Computed values

1. K4CdAs2 (R-3m): PET-OMat-S (machine-learned potential) bulk modulus 14 GPa
2. Pt5Au3 (I4/mmm, no. 139): PET-OMAD-S (machine-learned potential) bulk modulus 231 GPa
3. ordered In0.2Al0.8 (I4/mmm, no. 139): PET-OMat-S (machine-learned potential) bulk modulus 59 GPa
4. HfWCo2Si2 (Pmc2_1, no. 26): PET-OMat-S (machine-learned potential) bulk modulus 214 GPa
5. FePt2Ni2 (R-3m, no. 166): MACE-MPA-0 (machine-learned potential) bulk modulus 216 GPa
6. Sr2TiMnO6 (P4/mmm, no. 123): SevenNet-l3i5+D3(BJ) (machine-learned potential) (remark: not the ground state) bulk modulus 135 GPa
7. Cu2InAlO4 (P-3m1): GGA-PBEsol bulk modulus 156 GPa
8. Fe2CoPt3Ni2 (Fmm2): EAM (force field) bulk modulus 214 GPa
9. Hg4Zn2Se2STe3 (Pm, no. 6): Stillinger-Weber (force field) bulk modulus 52 GPa
10. W3Cr2MoN6 (R3): PET-OMat-S (machine-learned potential) bulk modulus 350 GPa
11. PdSeS (Pca2_1, no. 29): PET-OMAD-S (machine-learned potential) bulk modulus 38 GPa
12. bcc Fe (Im-3m, no. 229): GGA-PBEsol bulk modulus 226 GPa; vs experiment: bulk modulus = 168 GPa (bcc)
13. HfWO5 (Pmm2, no. 25): PET-OMat-S+D3(BJ) (machine-learned potential) bulk modulus 181 GPa
14. AgCu2Al3 (P2/m, no. 10): EAM (force field) (remark: doubtful: it relaxed to a cell whose proportions differ from the given one's by over 8%) bulk modulus 117 GPa
15. Y2Pt2BiSb (R3m): GGA-PBE bulk modulus 93 GPa
16. ordered Ta0.5Nb0.5P (P-6m2, no. 187): MACE-MPA-0 (machine-learned potential) bulk modulus 187 GPa
17. TaNbW2Si8 (P-1): PET-MAD-S 1.6 (machine-learned potential) bulk modulus 173 GPa
18. ordered Hf0.75Zr0.25N (Pm-3m, no. 221): GGA-PBEsol bulk modulus 288 GPa
19. Zr3NbW2N6 (Cm): MACE-MPA-0 (machine-learned potential) bulk modulus 270 GPa
20. K9Te3HF2 (P-3m1): PET-MAD-S 1.6 (machine-learned potential) bulk modulus 21 GPa
21. ordered InTe0.5Se0.5 (P4/mmm, no. 123): LDA bulk modulus 57 GPa
22. WMoGeSi3 (Amm2): PET-MAD-S 1.6 (machine-learned potential) bulk modulus 190 GPa
23. MgCd2ZnO4 (Amm2, no. 38): r2SCAN+rVV10 bulk modulus 114 GPa
24. MgCd3S2Se2 (Cm, no. 8): GGA-PBEsol bulk modulus 55 GPa